| Crystal | Symmetry | Functional | Result |
|---|---|---|---|
| TlAuO₂ | R-3m | r2SCAN | density ρ 10.99 g/cc; E_coh per atom 3.26 eV atom⁻¹; D(E_F) 0.30 per eV per atom |
| Ag₁₆Cu₈NiO₄(PO₄)₇ | P1 | r2SCAN | density ρ 6.14 g/cc; signed distance to the hull of all other phases (positive above) 99 meV per atom; E_coh per atom 4.21 eV atom⁻¹ |
| Sc₄C | P-3m1 | r2SCAN+rVV10 | density ρ 3.06 g/cc; signed distance to the hull of all other phases (positive above) 88 meV per atom; E_coh per atom 5.18 eV atom⁻¹; D(E_F) 0.58 per eV per atom |
| CoCr₂Se₄ | C2/m | r2SCAN | density ρ 5.98 g/cc; signed distance to the hull of all other phases (positive above) 35 meV per atom; E_coh per atom 3.79 eV atom⁻¹ |